{"formula": "Zn₂SnO₄", "sg": "Pbam, orthorhombic", "xc": "HSE06@PBE", "calculated band gap [eV]": 3.07}
{"formula": "ReWMo2P4As4", "sg": "P1", "xc": "MACE-MPA-0 (machine-learned potential)", "energy of formation [eV per atom]": -0.25}
{"formula": "CoTa₃S₆", "sg": "P6₃22, hexagonal", "xc": "PBE", "remark": "doubtful: it includes the strain energy of another functional's geometry", "energy of formation [eV per atom]": -1.00}
{"formula": "δ′-NbN", "sg": "P63/mmc", "xc": "rVV10", "density of states within about 0.2 eV of the Fermi level [states/eV per atom]": 0.203, "mean Fermi velocity [10⁵ m/s]": 4.374}